r2SCAN meta-GGA predicts that Bi6O3GeS5 [Cm, monoclinic] (far pair) (remark: doubtful: the moment doesn't fit the electron count, so bands are partly filled on this k-mesh) has a net spin moment of the cell of 2.124 μB and a largest spin moment on one atom of 0.663 μB.

AM05 predicts that a neutral Li-site vacancy (next to 3 Sb) in ordered Li3As0.5Sb0.5 [P-6m2, hexagonal] (24-atom cell) (remark: doubtful) has a net spin moment of the cell of 0.088 μB and a largest spin moment on one atom of 0.018 μB.